Calculated properties

Calculations on MoPdSe4 (P2_1/c, no. 14) with SevenNet-l3i5 (machine-learned potential) yield a bulk elastic modulus of 99 GPa.

With Stillinger-Weber (force field), we obtain for Cd3ZnSe3Te (Cm, no. 8) a bulk elastic modulus of 55 GPa.

Calculations on Au5Cu4Ga2 (C2/m) with PET-OMat-S (machine-learned potential) yield a bulk elastic modulus of 120 GPa.

Calculations on Ni4CuSn (C2/m, no. 12) with MACE-MPA-0 (machine-learned potential) yield a bulk elastic modulus of 152 GPa.

Calculations on SrRuGe3 (I4mm, no. 107) with GGA-PBEsol yield a bulk elastic modulus of 90 GPa.

Calculations on Ti2Ag3AuGa2 (P4mm, no. 99) with MACE-MPA-0 (machine-learned potential) yield a bulk elastic modulus of 88 GPa.

Calculations on Ba6Sr8Ni (R-3, no. 148) with GGA-PBEsol yield a bulk elastic modulus of 12 GPa.

With GGA-PBEsol, we obtain for Hf2MnB2 (P4/mbm, no. 127) a bulk elastic modulus of 222 GPa.

With GFN1-xTB (tight binding), we obtain for SiGe4C3 (I-42m) a bulk elastic modulus of 124 GPa.

Calculations on In2GaAlP2As2 (C2, no. 5) with r²SCAN yield a bulk elastic modulus of 72 GPa.

With SevenNet-0 (machine-learned potential), we obtain for VCr2Co5 (I4/mmm, no. 139) a bulk elastic modulus of 175 GPa.

Calculations on YLu3Sc4In4O2 (Amm2) with SevenNet-0 (machine-learned potential) yield a bulk elastic modulus of 73 GPa.

With PET-OMat-S (machine-learned potential), we obtain for Zn3S2Te (P3m1, no. 156) a bulk elastic modulus of 56 GPa.

With MACE-MPA-0 (machine-learned potential), we obtain for La3CBi (Pm-3m, no. 221) a bulk elastic modulus of 53 GPa.

Calculations on Ge5Si2C9 (Pm, no. 6) with GFN1-xTB (tight binding) yield a bulk elastic modulus of 116 GPa.

Calculations on CdZn3Se3Te (P3m1, no. 156) with Stillinger-Weber (force field) yield a bulk elastic modulus of 67 GPa.

Calculations on Ba2Ag3Se2S2 (I4/mmm) with GGA-PBEsol yield a bulk elastic modulus of 49 GPa.

Calculations on ZrCoSi (P4/nmm, no. 129) with GGA-PBEsol yield a bulk elastic modulus of 176 GPa.

With GGA-PBEsol, we obtain for AuGa5Te8 (P-42m, no. 111) a bulk elastic modulus of 35 GPa.

With GGA-PBEsol, we obtain for Sc5Co4Pd (P4/mmm) a bulk elastic modulus of 130 GPa.

With r²SCAN, we obtain for Mg2Y4MnCrB2 (I4/mmm, no. 139) a bulk elastic modulus of 66 GPa.

Calculations on Li4IrO4 (I4/m, no. 87) with MACE-MPA-0 (machine-learned potential) (remark: not the ground state; doubtful: it relaxed to a cell whose proportions differ from the given one's by over 8%) yield a bulk elastic modulus of 52 GPa.

With PET-MAD-S 1.6 (machine-learned potential), we obtain for LaYAgZn (P4mm, no. 99) a bulk elastic modulus of 54 GPa.

With PET-OMat-S (machine-learned potential), we obtain for Hf2Zr3TiIn2 (Fmmm, no. 69) a bulk elastic modulus of 89 GPa.